Simulation summary

| Compound | Case | Method | Remark | Result |
|---|---|---|---|---|
| (101) face of alpha-cristobalite SiO₂ carrying 4.9 hydroxyls per square nanometre as single silanols | C atom (in a molecule with no bond to the surface; bonded to 3 H and C) of intact adsorbed SiMe3(OEt), surface coverage 0.61 nm⁻² | HSE06 ΔSCF on r²SCAN+rVV10 geometries | not checked against measurements | core-level C 1s binding-energy shift (relative to C bonded to 3 H and C in gaseous SiMe3(OEt)) -0.02 eV |
| amorphous In-Ga-Zn oxide (In:Ga:Zn = 1:1:2) | O atom (bonded to 1 In, 1 Ga and 1 Zn at 1.86 to 2.13 Å), defect-free, quenched sample 5 | r²SCAN | such values missed their lab check; a learned potential made the glass | ¹⁷O quadrupole coupling constant (C_Q) 4.50 MHz; asymmetry ηQ of the quadrupole coupling tensor 0.67 |